Within HISS, an O$_{\mathrm{F}}$ center in rutile magnesium difluoride (doped with 12.5% oxygen) is found to have a computed max. energy gap near E$_F$ of 5.647 eV, a computed energy of the lowest unoccupied state relative to the highest occupied state of 5.647 eV, a total magnetic moment per cell of 1 μ_B and a largest local magnetic moment (spin contribution) of 0.815 μ_B. In experiments on undoped MgF2 (P42/mnm), the band gap is 12.0 eV.